DFT results

1. the reaction HfCpCl2* → HfCl2* + (Cp)* on Hf/N-terminated HfN(100): optB88-vdW//rev-vdW-DF2 (remark: this method puts whole depositions too far uphill) reaction energy with each species adsorbed separately 0.25 eV
2. reaction Al(CH3)2(Cp)* → Al(CH3)(Cp)* + CH3* on Al/Cu-terminated θ-CuAl2(101): rev-vdW-DF2 (remark: this method puts whole depositions too far uphill) reaction energy with each species adsorbed separately -0.08 eV